detailed balance with unit sticking on rev-vdW-DF2 gives BF3 on Pt(111) (remark: this method missed its lab check on binding energies) a log10 of the desorption rate constant in s⁻¹ (200 °C) of 12.8, a log10 of the desorption rate constant in s⁻¹ (300 °C) of 13.0 and a log10 of the desorption rate constant in s⁻¹ (400 °C) of 13.1.
detailed balance with unit sticking on RPBE//rev-vdW-DF2 predicts that HCN on Rh(100) (remark: the same calculation in rev-vdW-DF2 missed its lab check on binding energies) has a log10 of the desorption rate constant in s⁻¹ (200 °C) of 2.5, a log10 of the desorption rate constant in s⁻¹ (300 °C) of 5.1 and a log10 of the desorption rate constant in s⁻¹ (400 °C) of 6.8.
detailed balance with unit sticking on optB88-vdW//rev-vdW-DF2 gives Al(N(CH3)2)F2 adsorbed at the (10-11) face of Ni2Al3 with Al termination (remark: the same calculation in rev-vdW-DF2 missed its lab check on binding energies) a log10 of the desorption rate constant in s⁻¹ (200 °C) of -12.9, a log10 of the desorption rate constant in s⁻¹ (300 °C) of -7.5 and a log10 of the desorption rate constant in s⁻¹ (400 °C) of -3.7.
detailed balance with unit sticking on r2SCAN+rVV10//rev-vdW-DF2 gives HMe-amd adsorbed on Al/Cu-terminated θ-CuAl2(101) (HMe-amd: N,N'-dimethylacetamidine) (remark: the same calculation in rev-vdW-DF2 missed its lab check on binding energies) a log10 of the desorption rate constant in s⁻¹ (200 °C) of -0.2, a log10 of the desorption rate constant in s⁻¹ (300 °C) of 2.9 and a log10 of the desorption rate constant in s⁻¹ (400 °C) of 5.0.
detailed balance with unit sticking on r2SCAN+rVV10//rev-vdW-DF2 gives ZrI4 on Al-terminated D0₂₃-ZrAl3(110) (remark: the same calculation in rev-vdW-DF2 missed its lab check on binding energies) a log10 of the desorption rate constant in s⁻¹ (200 °C) of -12.1, a log10 of the desorption rate constant in s⁻¹ (300 °C) of -6.9 and a log10 of the desorption rate constant in s⁻¹ (400 °C) of -3.3.
detailed balance with unit sticking on r2SCAN+rVV10//rev-vdW-DF2 gives SiI3N(C(CH3)(NCH3))(CH3) adsorbed on Ni/Si-terminated NiSi(010) (axes b < a < c) (remark: the same calculation in rev-vdW-DF2 missed its lab check on binding energies; a lower, chelated state may have been missed) a log10 of the desorption rate constant in s⁻¹ (200 °C) of -2.8, a log10 of the desorption rate constant in s⁻¹ (300 °C) of 1.4 and a log10 of the desorption rate constant in s⁻¹ (400 °C) of 4.3.
detailed balance with unit sticking on r2SCAN+rVV10//rev-vdW-DF2 predicts that Co(acac)2 adsorbed on Al/Co-terminated CoAl(110) (acac: acetylacetonate) (remark: the same calculation in rev-vdW-DF2 missed its lab check on binding energies; the energy of spin polarization is rev-vdW-DF2's; the program warned about an electronic state; may be bound too weakly, as this method favours another spin; the slab's lower magnetic state isn't used) has a log10 of the desorption rate constant in s⁻¹ (200 °C) of -13.4, a log10 of the desorption rate constant in s⁻¹ (300 °C) of -7.1 and a log10 of the desorption rate constant in s⁻¹ (400 °C) of -2.6.
detailed balance with unit sticking on r2SCAN+rVV10//rev-vdW-DF2 gives the Si-terminated HfSi(210) slab (bulk axes b < c < a) with adsorbed cyclic C(CH3)CH2CH2CH2CH (remark: the same calculation in rev-vdW-DF2 missed its lab check on binding energies) a log10 of the desorption rate constant in s⁻¹ (200 °C) of 7.0, a log10 of the desorption rate constant in s⁻¹ (300 °C) of 8.7 and a log10 of the desorption rate constant in s⁻¹ (400 °C) of 9.9.
detailed balance with unit sticking on rev-vdW-DF2 gives Cu(iPr-amd) adsorbed on Cu(111) (iPr-amd: N,N'-diisopropylacetamidinate) (remark: this method missed its lab check on binding energies) a log10 of the desorption rate constant in s⁻¹ (400 °C) of -2.4.
detailed balance with unit sticking on RPBE//rev-vdW-DF2 gives adsorbed HfF3 on Hf/N-terminated HfN(100) (remark: the same calculation in rev-vdW-DF2 missed its lab check on binding energies) a log10 of the desorption rate constant in s⁻¹ (200 °C) of -9.1, a log10 of the desorption rate constant in s⁻¹ (300 °C) of -4.5 and a log10 of the desorption rate constant in s⁻¹ (400 °C) of -1.2.
detailed balance with unit sticking on RPBE//rev-vdW-DF2 predicts that Ru(CO)5 on Ru(0001) (remark: the same calculation in rev-vdW-DF2 missed its lab check on binding energies; a ligand is bound by another atom than usual; some starts fell apart, so it may be short-lived) has a log10 of the desorption rate constant in s⁻¹ (200 °C) of -3.3, a log10 of the desorption rate constant in s⁻¹ (300 °C) of 0.7 and a log10 of the desorption rate constant in s⁻¹ (400 °C) of 3.5.
detailed balance with unit sticking on r2SCAN+rVV10//rev-vdW-DF2 predicts that Al(CH3)2I adsorbed on Al/Cu-terminated η2-CuAl(001) (axes b < c < a) (remark: the same calculation in rev-vdW-DF2 missed its lab check on binding energies) has a log10 of the desorption rate constant in s⁻¹ (200 °C) of -1.2, a log10 of the desorption rate constant in s⁻¹ (300 °C) of 2.1 and a log10 of the desorption rate constant in s⁻¹ (400 °C) of 4.4.
detailed balance with unit sticking on rev-vdW-DF2 predicts that dmbd adsorbed on Al/Ru-terminated RuAl(110) (dmbd: 2,3-dimethylbutadiene) (remark: this method missed its lab check on binding energies) has a log10 of the desorption rate constant in s⁻¹ (200 °C) of -5.3, a log10 of the desorption rate constant in s⁻¹ (300 °C) of -1.2 and a log10 of the desorption rate constant in s⁻¹ (400 °C) of 1.6.
detailed balance with unit sticking on optB88-vdW//rev-vdW-DF2 predicts that CH3CCH adsorbed on Si/Ti-terminated Ti5Si3(0001) (remark: the same calculation in rev-vdW-DF2 missed its lab check on binding energies; the program warned about an electronic state) has a log10 of the desorption rate constant in s⁻¹ (200 °C) of -25.8, a log10 of the desorption rate constant in s⁻¹ (300 °C) of -18.1 and a log10 of the desorption rate constant in s⁻¹ (400 °C) of -12.8.
detailed balance with unit sticking on rev-vdW-DF2 predicts that cyclo[CH2CH2CH2CH2CH2CH2CHCH] adsorbed on Ir(100) (remark: this method missed its lab check on binding energies) has a log10 of the desorption rate constant in s⁻¹ (200 °C) of -3.3, a log10 of the desorption rate constant in s⁻¹ (300 °C) of 0.4 and a log10 of the desorption rate constant in s⁻¹ (400 °C) of 3.0.